DFT results

Crystal; Symmetry; System; Theory; Remark; Result
monoclinic WAlO4; C2/m, no. 12; Zn incorporated on the Al sublattice, doped with 16.7% zinc; OFR2; -; "net spin moment of the cell 1 μB; largest spin moment on one atom 0.370 μB"
tetragonal SnS2; I4_1/amd, no. 141; Re incorporated on the Sn sublattice, on 1 of 8 sublattice sites; DFT (PBEsol); doubtful: the moment doesn't fit the electron count, so bands are partly filled on this k-mesh; "net spin moment of the cell 2.333 μB; largest spin moment on one atom 1.193 μB"
Mg3HgZn4Te8; P3m1; Cu substituting for Zn (site 1 of 4), 1 in 12; DFT (r2SCAN); doubtful: the moment doesn't fit the electron count, so bands are partly filled on this k-mesh; "net spin moment of the cell 0.553 μB; largest spin moment on one atom 0.102 μB"
tetragonal YSi3; I4/mmm, no. 139; vanadium incorporated on the Y sublattice (site 2 of 2), on 1 of 8 sublattice sites; DFT (PBEsol); doubtful; net spin moment of the cell 1.752 μB
cooperite (PtS); -; Rh incorporated on the Pt sublattice, on 1 of 16 sublattice sites; rev-vdW-DF2; doubtful: the moment doesn't fit the electron count, so bands are partly filled on this k-mesh; "net spin moment of the cell 0.763 μB; largest spin moment on one atom 0.416 μB"
cubic Ba2ScAsO6; Fm-3m, no. 225; F incorporated on the O sublattice, on 1 of 24 sublattice sites; DFT (r2SCAN); -; "net spin moment of the cell 1 μB; largest spin moment on one atom 0.187 μB"
Ruddlesden–Popper Ca3Mn2O7; Cmc2_1, no. 36; Al incorporated on the Mn sublattice, doped with 25% aluminum; DFT (r2SCAN); not the ground state; "net spin moment of the cell 8 μB; largest spin moment on one atom 2.564 μB"
AgBC4N4; P-43m; Zn substituting for Ag, 14.3% Zn; DFT (r2SCAN); -; "net spin moment of the cell 1 μB; largest spin moment on one atom 0.042 μB"
wolframite-type MgWO4; P2/c, no. 13; Ge incorporated on the W sublattice, on 1 of 8 sublattice sites; DFT (r2SCAN); -; "net spin moment of the cell 2 μB; largest spin moment on one atom 0.764 μB"
ilmenite NiTiO3; -; Ta incorporated on the Ni sublattice, on 1 of 8 sublattice sites; DFT (r2SCAN); not the ground state; "net spin moment of the cell 11 μB; largest spin moment on one atom 1.603 μB"
triclinic MnBi2Te4; P-1, no. 2; Pb incorporated on the Bi sublattice (6-fold site), on 1 of 8 sublattice sites; DFT (LDA); not the ground state; "net spin moment of the cell 19 μB; largest spin moment on one atom 3.953 μB"
hexagonal NaO; P6_3/mmc, no. 194; N incorporated on the O sublattice, on 1 of 16 sublattice sites; DFT (PBEsol); -; "net spin moment of the cell 1 μB; largest spin moment on one atom 0.384 μB"
rhombohedral Ba4PtO6; R-3c, no. 167; Nb incorporated on the Pt sublattice, on 1 of 4 sublattice sites; optB88-vdW; doubtful; "net spin moment of the cell 0.001 μB; largest spin moment on one atom 0.000 μB"
monoclinic PbSnS2; P2_1/c, no. 14; Al incorporated on the Pb sublattice, on 1 of 8 sublattice sites; DFT (LDA); doubtful; "net spin moment of the cell 0.231 μB; largest spin moment on one atom 0.048 μB"
tetragonal CdFe2O4; I4_1/amd, no. 141; neutral O-site vacancy, 28-atom supercell; DFT (PBEsol); doubtful: the moment doesn't fit the electron count, so bands are partly filled on this k-mesh; "net spin moment of the cell 2.708 μB; largest spin moment on one atom 3.607 μB"
orthorhombic BaTiO3; Amm2, no. 38; Ir incorporated on the Ti sublattice, on 1 of 6 sublattice sites; DFT (LDA); -; "net spin moment of the cell 0.999 μB; largest spin moment on one atom 0.516 μB"
rhombohedral MgCd2ZnTe4; R3m, no. 160; Sb incorporated on the Te sublattice (next to 1 Cd and 3 Zn), on 1 of 16 sublattice sites; DFT (LDA); doubtful; "net spin moment of the cell 0.000 μB; largest spin moment on one atom 0.000 μB"
3R β-CuCNS; R3m, no. 160; Ge incorporated on the Cu sublattice, on 1 of 16 sublattice sites; DFT (LDA); -; "net spin moment of the cell 0.999 μB; largest spin moment on one atom 0.256 μB"
monoclinic Mg3Pb4S3Se4; Cm, no. 8; Sb incorporated on the Se sublattice (site 4 of 4), on 1 of 12 sublattice sites; N12; doubtful: the moment doesn't fit the electron count, so bands are partly filled on this k-mesh; "net spin moment of the cell 0.555 μB; largest spin moment on one atom 0.073 μB"
clinoenstatite-type MgGeO3; -; Mo incorporated on the Mg sublattice (site 2 of 2), doped with 8.33% molybdenum; DFT (PBEsol); doubtful: the moment doesn't fit the electron count, so bands are partly filled on this k-mesh; "net spin moment of the cell 3 μB; largest spin moment on one atom 1.833 μB"
orthorhombic LaTaN2O; Pmc2_1, no. 26; neutral Ta-site vacancy, 40-atom supercell; DFT (PBEsol); doubtful: the moment doesn't fit the electron count, so bands are partly filled on this k-mesh; "net spin moment of the cell 3.558 μB; largest spin moment on one atom 0.579 μB"
monoclinic NaMn3O6; C2/m, no. 12; S incorporated on the O sublattice (site 1 of 2), on 1 of 18 sublattice sites; revPBE0; -; "net spin moment of the cell 24 μB; largest spin moment on one atom 2.899 μB"
monoclinic YSc3In2N6; C2, no. 5; Hg incorporated on the In sublattice (site 1 of 2), doped with 16.7% mercury; DFT (PBEsol); doubtful; "net spin moment of the cell 0.183 μB; largest spin moment on one atom 0.038 μB"
In2Ge2O7; Fd-3m; Li substituting for Ge, 1 in 8; DFT (PBEsol); -; "net spin moment of the cell 3 μB; largest spin moment on one atom 0.288 μB"
tetragonal Ba5Au2O8; I4/mmm, no. 139; neutral O self-interstitial, 30-atom supercell; mBEEF; doubtful: the moment doesn't fit the electron count, so bands are partly filled on this k-mesh; "net spin moment of the cell 1.796 μB; largest spin moment on one atom 0.685 μB"
monoclinic BaMg2Sb2; C2/c, no. 15; neutral Mg on the Sb site, 40-atom supercell; HSEsol; -; "net spin moment of the cell 1 μB; largest spin moment on one atom 0.040 μB"
stannite Ag2ZnSnS4; -; Nb incorporated on the Sn sublattice, on 1 of 4 sublattice sites; r2SCAN+rVV10; -; "net spin moment of the cell 0.927 μB; largest spin moment on one atom 0.588 μB"
Ga2Te5; I4/m; Ti substituting for Te (4-fold site), 1 in 40; DFT (LDA); -; "net spin moment of the cell 2 μB; largest spin moment on one atom 1.721 μB"
monoclinic AlSCl; P2_1/m, no. 11; neutral Cl self-interstitial, 48-atom supercell; r2SCAN+D3(BJ)-ATM; doubtful; "net spin moment of the cell 0.000 μB; largest spin moment on one atom 0.000 μB"
tetragonal BPSe4; I-4, no. 82; neutral Se on the B site, 30-atom supercell; TM; doubtful; "net spin moment of the cell 1 μB; largest spin moment on one atom 0.224 μB"
tetragonal Li2MnSnSe4; I-4, no. 82; neutral Se self-interstitial, 32-atom supercell; DFT (LDA); -; "net spin moment of the cell 0.000 μB; largest spin moment on one atom 4.058 μB"
La2GeMoO8; I-4; In substituting for Ge, 1 in 5; DFT (r2SCAN); -; "net spin moment of the cell 1 μB; largest spin moment on one atom 0.134 μB"